compound; case; functional; remark; result
(110) face of tungsten with a half monolayer of atomic oxygen adsorbed in threefold hollow positions (2×1 periodicity); "reaction C3H9Si* → CH3* + C2H6Si* at a full inhibitor layer of (dimethylamino)trimethylsilane (bound by SiMe3(NMe2) → SiC3H9* + C2H6N*; 1.2 per nm²), lateral cell area: 1.70 nm²"; RPBE//r2SCAN+rVV10; "r2SCAN+rVV10 missed its lab check on layers' densities and losses; the products may lie far above their lowest places"; reaction energy excluding product desorption 0.92 eV
pristine Ru(0001); "reaction Ru(EtCp)2 → C14H17Ru* + H* (by C-H scission; Ru(EtCp)2 = bis(ethylcyclopentadienyl)ruthenium) at a full inhibitor layer of benzoic acid (bound by PhCOOH → C7H5O2* + ½ H2; 1.9 per nm²), less one molecule per cell,, in-plane cell area 1.57 nm², pressure of the gas 10 Pa"; transition-state theory on rev-vdW-DF2//r2SCAN+rVV10; "not checked against measurements; an unconfirmed saddle; no path to this product was searched; the inhibitors move aside, over an unknown barrier; with estimated vibrations"; "log10 of the net rate per site in s⁻¹ at 150 °C, ignoring competing reactions 1.3; log10 of the net rate per site in s⁻¹ at 250 °C, ignoring competing reactions 3.5; log10 of the net rate per site in s⁻¹ at 350 °C, ignoring competing reactions 4.1"
amorphous HfO2 with 6.7 OH per nm²; "tetrakis(ethylmethylamido)hafnium adsorbed on a full inhibitor layer of ethanol (bound by EtOH + OH* → C2H5O* + H2O; 5.9 per nm²), 1.19 nm² cell"; r2SCAN+rVV10; "not checked against measurements; crowded by its periodic images; one patch of a glass that a learned potential made"; non-dissociative adsorption energy (negative if bound) -0.94 eV
amorphous SiO2 with 4.1 OH per nm²; "reaction O-H* + Ru(PhEt)(Et-chd) → O-Ru(PhEt)(Et-chd·H)* (Ru(PhEt)(Et-chd) = (1-ethyl-1,4-cyclohexadiene)(ethylbenzene)ruthenium) at a full inhibitor layer of trimethoxy(propyl)silane (bound by Si(nPr)(OMe)3 + H* → SiC5H13O2* + CH4O; 2.8 per nm²), 1.45 nm² cell, gas at 10 Pa"; transition-state theory on r2SCAN+rVV10; "not checked against measurements; a structure isn't fully relaxed; from a constrained structure, not a true saddle; one patch of a glass that a learned potential made; the slab has a lower form; with estimated vibrations"; log10 k_fwd (k_fwd in s⁻¹, adsorbed reactant) at 250 °C -46.4